When TiI4 adsorbed on a full inhibitor layer of aniline (bound by aniline → C6H6N* + ½ H2; 5.4 per nm²), less one molecule per cell, on bare Cu(111) (1.48 nm² cell, gas at 10 Pa) is calculated with transition-state theory on optB88-vdW//r²SCAN+rVV10 (remark: not checked against measurements; with estimated vibrations), the log10 of the equilibrium site occupancy (fraction of sites) by the intact molecule at 400 °C, neglecting reactions is -9.7.
We ran optB88-vdW//r²SCAN+rVV10 on the reaction O-[C3H9Si]* + Si(NCO)4 → O-Si(NCO)3* + [C3H9Si]NCO at a full inhibitor layer of (dimethylamino)trimethylsilane (bound by SiMe3(NMe2) + H* → SiC3H9* + C2H7N; 2.8 per nm²) on OH-terminated amorphous SiO2 (4.1 OH nm⁻²) (supercell area of 1.45 nm²) (remark: not checked against measurements; one patch of a glass that a learned potential made; the slab has a lower form) and found that its reaction energy before product desorption, relative to the separated reactants is -0.88 eV.
When the reaction Ru(EtCp)2 → C14H17Ru* + H* (by C-H scission; Ru(EtCp)2 = bis(ethylcyclopentadienyl)ruthenium) at a full inhibitor layer of benzenethiol (bound by PhSH → C6H5S* + ½ H2; 1.9 per nm²), less one molecule per cell, on clean (0001) surface of ruthenium (supercell area of 1.57 nm²) is calculated with optB88-vdW//r²SCAN+rVV10 (remark: not checked against measurements; an unconfirmed saddle; the inhibitors move aside, over an unknown barrier), the transition-state energy referenced to the reactants at infinite separation is -1.12 eV, the activation barrier from the adsorbed state is 0.72 eV and the change in transition-state energy due to the inhibitor (inhibited − uninhibited, most favorable site on each) is 0.56 eV.
We ran transition-state theory on rev-vdW-DF2//r²SCAN+rVV10 on the reaction O-H* + HfCl4 → O-HfCl3* + HCl at a full inhibitor layer of benzoic acid (bound by PhCOOH + OH* → C7H5O2* + H2O; 5.0 per nm²), less one molecule per cell, on OH-terminated amorphous HfO2 (6.7 OH nm⁻²) (surface cell area 1.19 nm², p = 10 Pa) (remark: not checked against measurements; a higher saddle may lie on the way; a surface atom is drawn up, over an unknown barrier; an unconfirmed saddle; one patch of a glass that a learned potential made; the inhibitors move aside, over an unknown barrier; with estimated vibrations) and found that its Arrhenius activation energy at 250 °C, relative to the adsorbed state is 0.83 eV, its log10 of the forward rate constant from the adsorbed state (s⁻¹) at 250 °C is 4.2 and its log10 of the reactive sticking coefficient at 250 °C is -9.5.
When the reaction Hf(NMe2)4 → C8H23HfN4* + H* (by C-H scission, on the surface's metal atoms; Hf(NMe2)4 = tetrakis(dimethylamido)hafnium) at a full inhibitor layer of aniline (bound by aniline → C6H6N* + ½ H2; 3.5 per nm²) on (2×1) oxygen-covered W(110) surface (½ ML in threefold sites) (surface cell area 1.70 nm², p = 10 Pa) is calculated with transition-state theory on r²SCAN+rVV10 (remark: not checked against measurements; with estimated vibrations), the Arrhenius activation energy at 250 °C, relative to the adsorbed state is 1.73 eV, the log10 of the pre-exponential factor for the reaction from the adsorbed state in s⁻¹ at 250 °C is 8.1, the log10 of the forward rate constant from the adsorbed state (s⁻¹) at 250 °C is -8.6 and the log10 of the reactive sticking coefficient at 250 °C is -22.4.
We ran rev-vdW-DF2//r²SCAN+rVV10 on dicarbonyl(cyclopentadienyl)cobalt adsorbed on O-terminated TiN(111) with 1 ML O on the sites of the next N layer and H on 1/3 of the O atoms (supercell area of 0.93 nm²) (remark: not checked against measurements) and found that its molecular ΔE_ads (negative for binding) is -0.84 eV.